{"formula": "lead zirconate", "sg": "P4mm, #99", "xc": "PBEsol", "harmonic mean of the directional hole effective masses [m₀]": 0.565}
{"formula": "BST50", "sg": "Imm2, #44", "xc": "PBEsol", "remark": "doubtful", "harmonic mean of the directional hole effective masses [m₀]": 1.255}